Relaxed structures from a DFT study of the aqueous cleavage of the Ge-Si bond of Ge(SiH3)2(OH)-SiH3 (a cluster model of SiGe) by OH⁻ with N(CH3)4⁺; 3 further explicit waters, its parts already together

They can include metastable forms and fragments. Learned potentials proposed many of the starting structures.

The reactants' complex (4 C, 1 Ge, 29 H, 1 N, 5 O and 3 Si atoms, singlet), relaxed in B3LYP-D4 in a continuum of water:
43
pbc="F F F"
O 0.887 0.682 1.198
Ge 1.392 1.926 0.016
Si 2.872 0.936 -1.604
Si 2.544 3.702 1.168
Si -0.528 2.871 -1.098
O -1.558 0.701 2.137
C -0.601 -1.252 -1.696
N -1.948 -1.798 -1.327
C -1.837 -2.567 -0.045
C -2.436 -2.705 -2.415
C -2.913 -0.666 -1.148
O 1.782 -1.729 0.917
O 2.298 -1.758 3.663
O 1.796 1.002 3.612
H -0.631 0.72 1.735
H 4.07 0.352 -0.942
H 3.336 1.964 -2.576
H 2.193 -0.145 -2.367
H 1.682 4.304 2.221
H 2.918 4.778 0.209
H 3.791 3.212 1.816
H -1.046 1.988 -2.176
H -0.171 4.18 -1.71
H -1.631 3.1 -0.124
H -2.091 1.269 1.562
H 0.09 -2.091 -1.833
H -0.257 -0.608 -0.88
H -0.699 -0.677 -2.623
H -1.488 -1.886 0.739
H -2.826 -2.967 0.208
H -1.12 -3.383 -0.19
H -3.421 -3.094 -2.13
H -2.507 -2.127 -3.344
H -1.719 -3.527 -2.531
H -2.982 -0.114 -2.093
H -2.538 -0.014 -0.351
H -3.89 -1.082 -0.875
H 1.047 -2.274 0.603
H 1.407 -0.782 0.977
H 2.123 -1.881 2.702
H 2.131 -0.796 3.788
H 1.431 0.918 2.666
H 1.049 1.318 4.142

The products' complex (4 C, 1 Ge, 29 H, 1 N, 5 O and 3 Si atoms, singlet), relaxed in B3LYP-D4 in a continuum of water:
43
pbc="F F F"
O -0.365 -1.028 4.009
Ge 0.2 -0.597 2.277
Si 0.521 1.781 2.552
Si 2.129 -1.988 1.855
Si 3.48 1.499 -0.149
O -1.107 -0.988 1.172
C 0.577 -0.716 -2.222
N -0.543 0.22 -2.565
C -0.446 0.61 -4.009
C -1.858 -0.458 -2.318
C -0.448 1.445 -1.707
O -0.911 -3.312 0.011
O -2.889 0.215 4.202
O -3.12 0.599 1.423
H -0.456 -1.987 4.127
H 1.944 2.089 2.853
H 0.137 2.504 1.314
H -0.316 2.28 3.675
H 1.906 -3.338 2.439
H 3.345 -1.4 2.476
H 2.365 -2.132 0.396
H 4.536 1.385 0.885
H 3.989 0.988 -1.445
H 3.073 2.918 -0.296
H 2.303 0.697 0.257
H 1.527 -0.21 -2.427
H 0.48 -1.615 -2.842
H 0.502 -0.972 -1.16
H 0.518 1.107 -4.171
H -0.516 -0.298 -4.62
H -1.272 1.292 -4.242
H -2.662 0.239 -2.581
H -1.914 -0.726 -1.257
H -1.909 -1.356 -2.944
H 0.514 1.934 -1.902
H -1.276 2.116 -1.964
H -0.515 1.139 -0.658
H -0.982 -2.402 0.454
H -0.351 -3.163 -0.764
H -3.031 0.414 3.249
H -2.02 -0.244 4.213
H -2.314 -0.017 1.283
H -2.829 1.472 1.121

An intermediate (4 C, 1 Ge, 29 H, 1 N, 5 O and 3 Si atoms, singlet), relaxed in B3LYP-D4 in a continuum of water:
43
pbc="F F F"
O -4.304 -0.422 -2.907
Ge -2.897 -0.13 -1.632
Si -1.12 0.288 -3.163
Si -2.791 -2.194 -0.436
Si -3.679 1.754 -0.389
O 0.218 2.559 -0.117
C 2.253 -2.134 0.499
N 2.912 -0.79 0.585
C 2.828 -0.106 -0.746
C 4.351 -0.964 0.967
C 2.218 0.043 1.621
O -0.158 2.669 2.653
O -1.007 0.277 -0.082
O -1.396 0.164 2.475
H -1.276 0.172 1.458
H -0.634 1.686 -3.037
H 0.02 -0.629 -2.9
H -1.546 0.085 -4.578
H -3.736 -3.206 -0.991
H -3.139 -1.999 0.996
H -1.423 -2.774 -0.507
H -3.756 1.448 1.064
H -2.779 2.924 -0.57
H -5.041 2.16 -0.837
H -0.268 1.658 -0.152
H 2.774 -2.729 -0.261
H 2.323 -2.619 1.48
H 1.204 -1.993 0.217
H 1.772 0.008 -1.015
H 3.307 0.877 -0.664
H 3.346 -0.724 -1.489
H 4.394 -1.463 1.942
H 4.843 -1.576 0.201
H 4.818 0.027 1.023
H 2.291 -0.471 2.586
H 1.171 0.163 1.328
H 2.713 1.02 1.67
H 0.016 2.749 1.687
H -0.623 1.802 2.714
H -0.366 3.175 -0.582
H -0.338 -0.396 -0.268
H -5.143 -0.605 -2.457
H -2.353 0.213 2.614

An intermediate (4 C, 1 Ge, 29 H, 1 N, 5 O and 3 Si atoms, singlet), relaxed in B3LYP-D4 in a continuum of water:
43
pbc="F F F"
O -0.095 -0.236 1.023
Ge -1.817 0.358 1.126
Si -3.011 -1.136 -0.329
Si -1.919 2.745 0.859
Si 2.007 2.259 1.587
O -2.309 0.083 2.867
C 1.717 -0.416 -4.031
N 1.295 -0.283 -2.599
C 2.497 -0.007 -1.746
C 0.645 -1.558 -2.147
C 0.321 0.849 -2.467
O 0.168 -2.753 1.95
O -0.058 1.068 4.235
O -2.257 -2.646 3.222
H 0.555 0.475 1.314
H -2.478 -2.511 -0.163
H -2.82 -0.696 -1.733
H -4.456 -1.112 0.007
H -3.343 3.13 0.676
H -1.151 3.141 -0.345
H -1.38 3.422 2.063
H 2.196 3.412 2.567
H 1.85 3.094 0.323
H 3.479 1.902 1.41
H -2.353 -0.886 3.066
H 0.827 -0.614 -4.639
H 2.426 -1.248 -4.109
H 2.192 0.522 -4.341
H 2.17 0.084 -0.704
H 3.2 -0.841 -1.855
H 2.956 0.929 -2.084
H 1.37 -2.374 -2.254
H -0.233 -1.741 -2.777
H 0.349 -1.441 -1.099
H 0.035 0.937 -1.415
H -0.557 0.627 -3.084
H 0.809 1.769 -2.808
H 0.159 -1.815 1.622
H 0.922 -2.802 2.557
H -0.88 0.703 3.835
H 0.492 1.294 3.453
H -2.163 -2.918 4.147
H -1.358 -2.77 2.822
